According to HSE, the neutral Co vacancy in WRuCo₂ in P4/mmm (periodic cell with 32 atoms) has an electronic DOS in a window of about ±0.4 eV centered on the Fermi energy of 0.336 states/eV per atom.
At the HSE12s level, Ge substituting for Sn in MnCo2Sn in P4/mmm (25% Ge) shows an electronic DOS in a window of about ±0.4 eV centered on the Fermi energy of 0.393 states/eV per atom, a spin polarization ratio near the Fermi energy of -44.40 %, a net μ_spin per cell of 27.87 μB and a largest atomic spin magnetic moment of 3.989 μB.
At the r²SCAN level, a neutral Se vacancy (site 3 of 3) in PtNb2Se6 in C2/m (27-atom cell) shows an electronic DOS in a window of about ±0.4 eV centered on the Fermi energy of 0.302 states/eV per atom.
According to r²SCAN, Co₂HfGe₂ in Fmmm has an electronic DOS in a window of about ±0.4 eV centered on the Fermi energy of 0.590 states/eV per atom.
According to r²SCAN, the neutral Co vacancy (next to 6 Co) in TiTa₃Co₇Cu in P3m1 (periodic cell with 36 atoms) (remark: doubtful) has an electronic DOS in a window of about ±0.4 eV centered on the Fermi energy of 1.071 states/eV per atom, a spin polarization ratio near the Fermi energy of -7.08 %, a net μ_spin per cell of 29.9 μB and a largest atomic spin magnetic moment of 1.676 μB.
According to optB88-vdW, Si substituting for Al (4-fold site) in La₂Ag₄ZnAl₃ in C222 (1/9 substitution) has an electronic DOS in a window of about ±0.4 eV centered on the Fermi energy of 0.629 states/eV per atom.
At the PBEsol+SOC level, a neutral Cu vacancy (16-fold site) in UCu5 in F-43m (24-atom cell) (remark: doubtful) shows an electronic DOS in a window of about ±0.4 eV centered on the Fermi energy of 1.226 states/eV per atom, a largest atomic spin magnetic moment of 1.147 μB and a maximum absolute local orbital moment of 2.388 μB.
At the r2SCAN+SOC level, the neutral vanadium vacancy (next to 8 V) in V₃Ru in Fm3̄m (periodic cell with 32 atoms) shows an electronic DOS in a window of about ±0.4 eV centered on the Fermi energy of 0.730 states/eV per atom.
At the HISS level, Zr substituting for Al in tau-MnAl in P4/mmm (1 in 16) shows an electronic DOS in a window of about ±0.4 eV centered on the Fermi energy of 0.324 states/eV per atom, a spin polarization ratio near the Fermi energy of -40.90 %, a net μ_spin per cell of 55 μB and a largest atomic spin magnetic moment of 3.800 μB.
According to r²SCAN, La₆Sc₃CoPt₅ in Cmmm (near configuration) has an electronic DOS in a window of about ±0.4 eV centered on the Fermi energy of 0.949 states/eV per atom and a binding energy E_b of the defect pair (negative for attraction) of 0.063 eV.
According to r²SCAN, Y substituting for Sr in Sr₂CaAg₂ in P4/mbm (1/12 substitution) has an electronic DOS in a window of about ±0.4 eV centered on the Fermi energy of 0.686 states/eV per atom.
According to AM05, Hf substituting for Zr (14-fold site) in Zr₆TiBi₂ in P6̄2m (Hf doping level: 8.33%) has an electronic DOS in a window of about ±0.4 eV centered on the Fermi energy of 0.817 states/eV per atom.